We ran HSEsol on the (0001) surface plane of hafnium digermanide [P6222, hexagonal] (11.6 Å film) and found that its calculated E_gap is 0.00 eV. As measured, bulk HfGe2 (Cmcm) has a band gap of 0 eV (a metal, no gap).
When substitutional Hf on the Nb site (Hf_Nb) in NbTaCr2C4 [R-3m, rhombohedral] (1 in 4) is calculated with PBEsol (remark: doubtful: the cells may differ in a second way, such as a distortion that only some of them made, so their differences needn't come from the stated change), the net magnetic moment of the simulation cell (spin only) is 4.252 μ_B.
When Cr3W3B8 [P-1] is calculated with MACE-MPA-0 (machine-learned potential), the speed of sound (shear waves, polycrystal) is 4.112 km s⁻¹ and the ΘD (elastic) is 654.9 K.
We ran HSE06 on the (11-20) surface plane of strontium zincate [R-3m, rhombohedral] (3.8 Å film) and found that its VBM depth below vacuum is 6.31 eV.
When the (11-20) surface plane of Al4CuTi2 [R3m, rhombohedral] (7.0 Å film) is calculated with HSE06, the work function Φ is 3.80 eV.
When VTi3O8 [Immm, orthorhombic] is calculated with PBEsol, the density of electronic states g(E) within roughly 0.4 eV on either side of the Fermi level is 0.307 states/eV per atom, the spin polarisation near the Fermi level is 79.06 % and the maximum local spin moment is 0.715 μ_B.
When Ti3RuPd4 [P4/mmm] is calculated with r2SCAN, the cell parameter a is 3.180 Å, the cell length c is 11.89 Å, the calculated density is 9.262 g/cm3, the average nearest-neighbour interatomic distance is 2.637 Å and the shortest interatomic contact is 2.611 Å.
When the neutral Ne interstitial (Ne_i) in CuAg6 [R-3, rhombohedral] (28-atom cell, Cu-rich) is calculated with r²SCAN+D3(BJ)-ATM (remark: doubtful: it includes the strain energy of another functional's geometry), the formation energy E_f is 3.79 eV.
We ran r2SCAN on substitutional vanadium on the Nb site in a sheet of niobium(IV) sulfide (1 in 12) and found that its density of electronic states g(E) within roughly 0.4 eV on either side of the Fermi level is 0.457 states/eV per atom, its spin polarisation near the Fermi level is 3.95 %, its net magnetic moment of the simulation cell (spin only) is 2.662 μ_B and its maximum local spin moment is 1.549 μ_B.
We ran MACE-MPA-0 (machine-learned potential) on the (100) surface plane of Rh2NdGe2 [I4/mmm, tetragonal] (4.1 Å film) and found that its E_surf is 1.32 J m⁻².
We ran r2SCAN on TiFeCoGa [F-43m] and found that its formation enthalpy is -0.37 eV per atom.
We ran HSE06 on the (11-20) surface of Rh3NiGa2 [P-3m1] (4.2 Å film) and found that its work function Φ is 4.80 eV.